* VZrBr₆ [P-31m]: LDA maximum local spin moment 2.240 μB
* RhLiNa₂H₆ [P-3m1]: RS-DDH calculated bandgap energy 5.4 eV
* HfZn₂O₄ [Fd-3m]: r²SCAN conduction-band effective mass 0.35 mₑ
* Bi₂Cd₂Ra [P-3m1]: WC electronic DOS in a window of about ±0.2 eV centered on the Fermi energy 0.087 states/eV per atom
* B19 PtV: PET-OMAD-S (machine-learned potential) bulk modulus B0 248 GPa
* Al₂GaAs₂Sb [Imm2], +2.4% biaxial strain in the (010) plane: BEEF-vdW volume 27 Å³ per atom
* Ni₉PtMn₂ [P-3m1]: r²SCAN electronic DOS in a window of about ±0.4 eV centered on the Fermi energy 0.799 states/eV per atom, spin polarization near EF -56.07 %, highest Gamma-point phonon wavenumber of the calculated cell 278.1 cm⁻¹, maximum local spin moment 3.728 μB, mixing energy relative to MnNi₃ and PtNi₃ in the Pm-3m structure 15.00 meV atom⁻¹
* BaCaAg2Te2F2 [P4mm], on the lattice of BaSrAg2Te2F2: r²SCANh calculated bandgap energy 2.2 eV
* ZrMgN₂ [R-3m]: HSE06 calculated smallest valence-to-conduction band gap at the same k-point 3.224 eV
* ordered Mg₀.₄Zn₀.₆S₀.₆Te₀.₄ [R3m], -1% uniaxial strain along [1-100]: r²SCAN volume 24 Å³ per atom
* Mg₃STe₂ [Imm2]: LDA calculated smallest valence-to-conduction band gap at the same k-point 1.887 eV
* Co₃ScB₂ [P6/mmm], +1% uniaxial strain along [11-20]: TM calculated bandgap energy 0.0 eV
* LiHg2TlSeS3 [Cm]: PBEsol conduction-band effective mass 0.06 mₑ
* GaIn₂NAs₂ [P3m1]: LDA minimum optical phonon frequency ω_min at the Γ point (imaginary modes negative) 37.50 cm⁻¹
* CuLa₂O₂ [I4/mmm]: mBEEF volume 21 Å³ per atom
* PtNiMo₂Ti₈ [I4/mmm], -0.75% biaxial strain in the (100) plane: EAM (force field) energy difference ΔE with respect to the unstrained lattice 1.408 meV atom⁻¹, mean in-plane stress (negative in compression) -1.859 GPa